Calculated properties

Hf3TiN4Se2 (space group Cm, monoclinic) was studied in r2SCAN meta-GGA, where its electron band mass equals 0.51 m_0.

Within DFT (PBEsol), Mg2Cd3Se3Te2 (space group R3m, rhombohedral) is found to have an electron band mass of 0.08 m_0.

Within rVV10, a free-standing 2D crystal of InSbSTe2 (space group Pm, monoclinic) (1 layer) is found to have an electron band mass of 0.25 m_0.

A free-standing 2D crystal of MoSSe (space group R3m, rhombohedral) (2 layers) was studied in rVV10, where its electron band mass equals 0.54 m_0.

Within DFT-LDA, Ga2SeS (space group P2/m) is found to have an electron band mass of 0.16 m_0.

A free-standing 2D crystal of Bi3Sb3S2Te7 (space group P1, triclinic) (2 layers) was studied in rVV10, where its electron band mass equals 0.12 m_0.

A sheet of Ga4Se3S (space group C2/m) (2 layers) was studied in DFT-LDA, where its electron band mass equals 0.15 m_0.

Ir2BiAsS2 (space group P2_1, monoclinic) was studied in r2SCAN meta-GGA, where its electron band mass equals 0.64 m_0.

SnPt2O6 (space group C2/m, monoclinic) was studied in DFT (PBEsol) (remark: doubtful), where its electron band mass equals 1.02 m_0.

Li2GeS3 (lithium metathiogermanate) (space group Imm2, orthorhombic) was studied in r2SCAN meta-GGA, where its electron band mass equals 0.44 m_0.

Within MS1, Ba8CaSe3Te6 (space group P31m, trigonal) is found to have an electron band mass of 0.40 m_0.

Mg2AgAlS4 (space group I-42m, tetragonal) was studied in vdW-DF3-opt2, where its electron band mass equals 0.24 m_0.

Within DFT (PBEsol), Cs2AgBiCl6 (cesium silver bismuth chloride) (space group I4/m, tetragonal) is found to have an electron band mass of 0.38 m_0.

Within r2SCAN meta-GGA, KAgReBr6 (space group P312) is found to have an electron band mass of 1.52 m_0.

Within DFT (PBEsol), TlInB2O6 (space group R-3, rhombohedral) is found to have an electron band mass of 0.44 m_0.

Cu2SiS3 (space group Cmc21) was studied in DFT (PBEsol), where its electron band mass equals 0.54 m_0.

CdGaSbSe (space group R3m, rhombohedral) was studied in HSE06 hybrid DFT, where its electron band mass equals 0.07 m_0.

A free-standing 2D crystal of WMoS4 (space group Pc, monoclinic) (2 layers) was studied in rev-vdW-DF2 (remark: doubtful), where its electron band mass equals 0.84 m_0.

TaNbSnO6 (space group C2, monoclinic) was studied in r2SCAN meta-GGA (remark: doubtful), where its electron band mass equals 1.62 m_0.

CsKSr2STe2 (space group Cm) was studied in r2SCAN meta-GGA, where its electron band mass equals 0.30 m_0.

Within EV93, La3CuO6 (space group P2/m, monoclinic) (remark: doubtful) is found to have an electron band mass of 1.99 m_0.

Within HISS, RbKSe5 (space group Cm, monoclinic) is found to have an electron band mass of 0.68 m_0.

CsRbK2Pt2Te4 (space group C2) was studied in SOGGA11 (remark: doubtful), where its electron band mass equals 0.55 m_0.

Within r2SCAN+SOC, CsAlTe2 (space group C2/c, monoclinic) is found to have an electron band mass of 0.70 m_0.